[r²SCAN+rVV10] WSi2(101)/BPO4(100) interface (remark: this method failed a lab check: work of separation): ideal work of separation (W_sep) = 0.195 J/m2
[r²SCAN+rVV10] Ir2P(100)/Sr3Ti2O7(001) interface (remark: this method failed a lab check: work of separation): ideal work of separation (W_sep) = 1.94 J/m2
[r²SCAN+rVV10] TaBO4(100)/AlAs(110) interface: ideal work of separation (W_sep) = 1.83 J/m2, shortest nearest-neighbor distance across the interface = 1.79 Å, interface dipole = -0.119 eV
[r²SCAN+rVV10] HfMo2(110)/Cu6Sn5(001) interface: ideal work of separation (W_sep) = 3.55 J/m2, shortest nearest-neighbor distance across the interface = 2.58 Å, CPD = -0.345 eV